Computed values

CHGNet 0.3.0 (machine-learned potential) gives MgZrTiO5 (space group Amm2) (+4.5% shear strain between [100] and [010]) an energy difference ΔE with respect to the unstrained lattice of 4.449 meV atom⁻¹ and a stress in shear of 2.465 GPa. r2SCAN gives Ti₂ScKO₆ (space group Amm2) a volume per atom of 11.8 Å³/atom. PBE predicts that cubic PTO (space group Pm3̄m) has a lowest optical-branch frequency at the BZ center (negative for an imaginary mode) of -176.1 cm-1. HSE06 predicts that ZnCdS₂ (space group P3m1) ([112̄0] axis strained uniaxially by +3%) has a calculated min. direct gap of 2.355 eV. PBE predicts that In3GaO6 (space group R3) has a calculated min. direct gap of 1.257 eV. HSE06@PBE gives ZnO (space group F-43m) (+1.6% uniaxial strain along [111]) a calculated min. direct gap of 2.318 eV. In the lab, unstrained ZnO (zinc blende, F-43m) shows a band gap of 3.27 eV. LDA gives Bi₅SbSe₂Te₇ (space group P3m1) ((0001) biaxial strain, ε = -0.5%) (remark: doubtful: the gap is so narrow that the bands may be crossed or inverted) a calculated min. direct gap of 0.100 eV. PBEsol predicts that SrLi₄Se₂I₂ (space group P4/mmm) ([110] axis strained uniaxially by -2%) has an electron band mass of 0.54 m₀. PET-OMAD-S (machine-learned potential) predicts that Au5Hg (space group P3m1) has a bulk modulus B of 141 GPa. LDA predicts that SnTi₂ZrTe₈ (space group C2/m) ([010] axis strained uniaxially by -0.75%) has an electronic density of states near the Fermi level (within about 0.4 eV) of 0.517 states/eV per atom. LDA predicts that KHfAsCl2 (space group P-6m2) (remark: doubtful: it includes the strain energy of another functional's geometry) has a ΔE_f of -1.40 eV per atom. LDA+U predicts that MnNBr (space group P6̄m2) (P = 4 GPa) (remark: not the ground state) has a largest on-site spin moment of 4.055 Bohr magnetons. rev-vdW-DF2 predicts that TaCrS₂Se₂ (space group P3m1) ((0001) biaxial strain, ε = -1.5%) has an a-axis lattice constant of 3.216 angstrom, a lattice constant c of 12.43 angstrom, a volumetric mass density of 6.787 g/cm³, an average distance from each atom to its closest neighbor of 2.424 angstrom, a min. Cr–1NN distance of 2.321 angstrom and a longest center-to-vertex distance in the Cr coordination polyhedron of 2.444 angstrom. PBEsol gives GeSi₃O₈ (space group C2) (P = 4 GPa) an a-axis lattice constant of 6.735 angstrom, a unit-cell edge length b of 6.714 angstrom, a lattice constant c of 6.515 angstrom, a volumetric mass density of 3.212 g/cm³, an average distance from each atom to its closest neighbor of 1.632 angstrom and a min. Si–1NN distance of 1.617 angstrom. PET-OMat-S (machine-learned potential) predicts that NiS₃ (space group Pmmm) (remark: without LO-TO splitting) has a top zone-centre optical mode of 340 cm-1. PET-MAD-S 1.6+D3(BJ) (machine-learned potential) gives Sb₄Se₃S₃ (space group Pmn2₁) (-2.4% (010) biaxial strain, out-of-plane dimension fixed) an energy difference ΔE with respect to the unstrained lattice of 8.048 meV atom⁻¹ and an average in-plane stress (tensile positive) of -2.185 GPa.